Calculated properties

Au3Li7 (space group C2/m, monoclinic), at the lattice parameters of Au3Ag7; HISS; density of states within about 0.2 eV of the Fermi level: 0.322 states/eV per atom
BaSrGeAs2 (space group P21, monoclinic); r2SCAN0; theoretical smallest direct gap: 1.938 eV
V2Co3Ni (space group C2, monoclinic); TM (remark: doubtful); formation energy: -0.1 eV/atom
Na3Ca3Sb2Bi (space group P-62m, hexagonal), at the lattice parameters of Na3Sr3Sb2Bi; GGA-PBEsol; shear modulus (Hill average): 17.72 GPa; Young's modulus (Hill average): 41.78 GPa; elastic constant C11: 43.70 GPa; elastic constant C12: 10.36 GPa; elastic constant C13: 8.85 GPa